Calculated properties

Compound & Symmetry & System & Functional & Average DOS within approximately ±0.2 eV of the Fermi level [states/eV per atom] & Spin polarization near EF [%] & Largest single-site spin moment (m_max) [Bohr magnetons] \\
\hline
L10 FeNi & P4/mmm & (110) surface, 5.2 Å film & DFT-LDA & 1.030 & -58.92 & 2.912 \\